slab model of the monoclinic Hf$_{0.5}$Zr$_{0.5}$O$_{2}$ (011) surface (P21/c, free-standing, 7 cation layers), bare, with alternating planes of hafnium and zirconium by r2SCAN+rVV10 (remark: not checked against measurements) -> average net cation charge from Bader analysis in cation layer 7, counted from the termination with the higher vacuum level 2.59 e
a free-standing (101) film of 8 cation layers cut from polar orthorhombic (Pca21) HfO2, polar axis c, in-plane lattice relaxed, with areas as cut, bare, faces named by its polarization as cut by r2SCAN+rVV10 (remark: not checked against measurements; the film left that phase as it relaxed, and what it became depends on the search) -> mean cation Bader charge Q$_{B}$ in cation layer 7 from the positively polarised surface 2.64 e, mean cation Bader charge Q$_{B}$ in cation layer 8 from the positively polarised surface 2.58 e